Computed values

Mg2ZrN2 [P-3m1, trigonal] (uniaxial strain ∥ [0001]: -3%, transverse dimensions constant) was studied in hybrid DFT (HSE06), where its calculated energy gap equals 0.0 eV.
Within HSEsol, PdCo8 [I4/mmm] is found to have a calculated energy gap of 0.0 eV.
HfRuCoAl [F-43m, cubic] was studied in SCAN (remark: doubtful: the gap is so narrow that the bands may be crossed or inverted), where its calculated energy gap equals 0.1 eV.
Cd5HgSe6 [P3m1, trigonal] was studied in SOGGA11-X, where its calculated energy gap equals 2.7 eV.
HgP2 [I4122] was studied in hybrid DFT (HSE06), where its calculated energy gap equals 0.0 eV.
In4Ga2AsP3Sb2 [P1, triclinic] was studied in hybrid DFT (HSE06), where its calculated energy gap equals 0.6 eV.
Ti6C [Cmmm] was studied in HSE12, where its calculated energy gap equals 0.0 eV.
Within DFT (PBEsol), Na2InBi [Cmcm, orthorhombic] is found to have a calculated energy gap of 0.0 eV.
NbCu2Al [P4mm, tetragonal] was studied in DFT (r2SCAN), where its calculated energy gap equals 0.0 eV.
Within hybrid DFT (HSE06), Ir4As4TeSe3 [R3, rhombohedral] is found to have a calculated energy gap of 1.8 eV.
Within hybrid DFT (HSE06), alpha-CuInSe2 (under biaxial strain of +2.4% in the (110) plane, other dimensions fixed) is found to have a calculated energy gap of 0.7 eV. Measurements on unstrained CuInSe2 (chalcopyrite, I-42d) find a band gap of 1.04 eV.
Within DFT (LDA), Rh5Zn [P4/mmm] (+1.6% biaxial strain in the (001) plane) is found to have a calculated energy gap of 0.0 eV.
KNa4CuO2Se [P4/mmm, tetragonal] (uniaxial strain ∥ [001]: -3%) was studied in HSEsol, where its calculated energy gap equals 2.8 eV.
In6PSb3As2 [C2, monoclinic] was studied in hybrid DFT (HSE06), where its calculated energy gap equals 0.3 eV.
Within hybrid DFT (HSE06), Sn7Si9 [R3m, rhombohedral] is found to have a calculated energy gap of 0.0 eV.
Within HISS, CaCoOS [Cmc21, orthorhombic] (shear strain of +4.5% between the [010] and [100] directions) is found to have a calculated energy gap of 4.0 eV.